Calculated properties

Y₂Ir₄CuGa₃ [P-4m2] by r²SCAN => 4d-projected electron count per Y site in the occupied bands 1.9, mean energy of the filled yttrium 4d states measured from the Fermi level -2.85 eV, 5d-projected electron count per Ir site in the occupied bands 8.1, mean energy of the filled iridium 5d states measured from the Fermi level -2.58 eV, 3d-projected electron count per Cu site in the occupied bands 9.7, mean energy of the filled copper 3d states measured from the Fermi level -2.93 eV
Sc₂Mg₂Ag₃ [R-3m] by r²SCAN => average QTAIM charge of Sc 1.53 e, average QTAIM charge of Mg 1.37 e, average QTAIM charge of Ag -1.93 e
BaMg₅Si₃ [Cmcm] by r²SCAN => L* (CIELAB colour) 78, colour parameter a* 0.00, colour coordinate b* -1, CIELAB chroma C* 1
Sr₂Au₇Sb [P-4m2] by r²SCAN => Fermi-level DOS projected onto Sr 4d orbitals (per eV per Sr atom) 0.26, Fermi-level DOS projected onto Au 5d orbitals (per eV per Au atom) 0.070, Fermi-level DOS projected onto Sb 5s orbitals (per eV per Sb atom) 0.043, Fermi-level DOS projected onto Sb 5p orbitals (per eV per Sb atom) 0.42
quadruple perovskite Cu₃CdFe₄O₁₂ by r2SCAN+U => bare plasma frequency ωpl 0.99 eV, root-mean-square Fermi velocity 2.10 ×10⁵ m/s, bulk resistivity × electron mean free path 109 ×10⁻¹⁶ Ω m², transport spin polarization 100 %
scandium tantalate [C2/c] by r²SCAN => second-order elastic constant C46 -9.4 GPa
CaPt₂Ge₂ [P4/nmm] by r²SCAN => average QTAIM charge of Ca 1.46 e, average QTAIM charge of Pt -1.09 e, average QTAIM charge of Ge 0.36 e
C12H16Br2O2 [P-1] by HSE => calculated minimum direct band gap 4.47 eV, calculated band-gap energy (incl. SOC) 4.44 eV
YCo₂Rh₂B₄ [P4₂mc] by r²SCAN => formation energy -0.49 eV/atom
V(PO4)F [P-1] by r2SCAN+U => average volume of vanadium atoms by Bader partitioning 6.7 Å³, average volume of phosphorus atoms by Bader partitioning 2.7 Å³, average volume of oxygen atoms by Bader partitioning 15.1 Å³, average volume of fluorine atoms by Bader partitioning 13.3 Å³
Mg₂CoF₆ [R3] by r2SCAN+U => net magnetization 0.33 μB per atom
Er2MnC4 [P-1] by r²SCAN (remark: 4f moments left out) => logarithmic volume derivative of the magnetic moment 2.01, B 134 GPa
MgCr2O4 [Cmcm] by r2SCAN+U => ratio of bulk modulus to shear modulus 1.93, longitudinal speed of sound 8.38 km/s, transverse sound velocity 4.64 km/s, average sound velocity 5.17 km/s, Debye temperature 730 K, κph,min 2.2 W/m-K
Sr₃CrV₂O₉ [P-3m1] by r2SCAN+U => 3d-projected electron count per Cr site in the occupied bands 4.1, mean energy of the filled chromium 3d states measured from the Fermi level -3.42 eV, 3d-projected electron count per V site in the occupied bands 2.9, mean energy of the filled vanadium 3d states measured from the Fermi level -4.89 eV, 2p-projected electron count per O site in the occupied bands 5.0, mean energy of the filled oxygen 2p states measured from the Fermi level -4.16 eV
NdNpO₄ [R-3m] by r²SCAN => Np local moment (4f moments not included) 1.82 Bohr magnetons
Rb2LiPuBr6 [P21/c] by HSE => calculated minimum direct band gap 3.45 eV
C₁₉H₂₄N₄O₂ [P1] by r2SCAN+rVV10 => electron effective mass 2.60 m_0
Mn4O7F [P21] by r2SCAN+U => 3d-projected electron count per Mn site in the occupied bands 4.8, mean energy of the filled manganese 3d states measured from the Fermi level -4.77 eV, 2p-projected electron count per O site in the occupied bands 4.9, mean energy of the filled oxygen 2p states measured from the Fermi level -3.92 eV, 2p-projected electron count per F site in the occupied bands 5.6, mean energy of the filled fluorine 2p states measured from the Fermi level -6.00 eV
BiHg₄S₂Cl₅ [P2₁] by r2SCAN+rVV10 shifted to the HSE06 gap => threshold energy for direct absorption of 1 per micrometer 3.36 eV, calculated blueshift of the absorption onset from the bandgap 0.10 eV, threshold energy for direct absorption of 10 per micrometer 3.64 eV, absorption coefficient at 589 nm from direct transitions 0.00 per μm, ideal solar conversion efficiency of a 0.5 micron thick PV cell without phonon-assisted absorption 2.0 %
V₂WPd [Cmmm] by r²SCAN => first-neighbor distance r(V–Pd) 2.64 Å, smallest tungsten–tungsten separation d_min 2.66 Å
TlBa2Cu2CmO7 [Pmm2] by r2SCAN shifted to the HSE06 gap => long-wavelength refractive index 2.37, high-frequency dielectric constant ε∞ 5.62, real refractive index (589 nm) 2.66, birefringence Δn at long wavelengths 0.210, birefringence (λ = 589 nm) 0.470, threshold energy for direct absorption of 1 per micrometer 2.19 eV
FeTh₂Se₅ [C2/c] by r²SCAN => rate of change of the band gap with pressure -4.1 meV/GPa, calculated ∂Eg/∂(ln V) 0.30 eV, calculated hydrostatic deformation potential of the lowest direct gap (dE/d ln V) 0.30 eV, logarithmic volume derivative of the magnetic moment 0.12, B 74.0 GPa
La₂CuRhO₆ [P-1] by r2SCAN+U => first-neighbor distance r(Rh–O) 1.97 Å, first-neighbor distance r(Cu–O) 1.98 Å, first-neighbor distance r(La–O) 2.37 Å
BiFe₂PaO₈ [I-4m2] by HSE => calculated minimum direct band gap 0.96 eV